compound; space group; case; functional; density of states within about 0.4 eV of the Fermi energy [states/eV per atom]
Rh₄TiMg₃; No. 123; neutral titanium-on-magnesium antisite defect (site 2 of 3), periodic cell with 32 atoms; r2SCAN; 0.337
IrMn₈Nb₃; No. 156; neutral niobium-site vacancy (next to 1 Ir, 12 Mn and 3 Nb), periodic cell with 36 atoms; r2SCAN+rVV10; 1.130
Mg2LaAs2; P-3m1; K substituting for La, 1 in 9; HSE06; 0.251
La8Ir3Te4Se; R-3m; neutral La interstitial, 32-atom cell; vdW-DF2; 0.759